crystal, symmetry, system, method, computed min. direct gap [eV]
SrH2S2, P-3m1, "sheet, 1 layer", BEEF-vdW, 3.715
Pb4S2SeTe, C2/m, -, DFT (r2SCAN), 0.813
Ag2CaS2, P-3m1, "(11-20)-oriented surface, 10.3 Å film", DFT (LDA), 0.780
In2MgAs2, P63/mmc, "(11-20)-oriented surface, 8.1 Å film", hybrid DFT (HSE06), 0.460